Computed values

Within r²SCAN, NaBiZn₂F₈ (Cmmm) is found to have a quadrupole coupling size (Bi) of 59.8 MHz, a highest NQR line (Bi) of 9.46 MHz, a field gradient Vzz (Zn) of 3.87 ×10²¹ V/m², a field gradient's asymmetry (Zn) of 0.51, a quadrupole coupling size (Zn) of 11.4 MHz and a highest NQR line (Zn) of 3.27 MHz.